compound & functional & remark & result \\
\hline
Cr on AlAs(110) & r2SCAN with HSE06 band edges & this method failed a lab check: a barrier's change between two contacts on one III–V crystal; this method failed a lab check: a barrier's change between two nitrides or other such compounds on Si or Ge & n-SBH 0.34 eV; p-SBH 1.65 eV \\
Y2GeO5(20-1) [C2/c] on top of HfSe2(0001) [P-3m1] & r2SCAN+rVV10 with HSE06 band edges & - & valence band discontinuity ΔEv (positive if higher in Y2GeO5) -2.67 eV; conduction band discontinuity ΔEc (positive if higher in Y2GeO5) 2.19 eV \\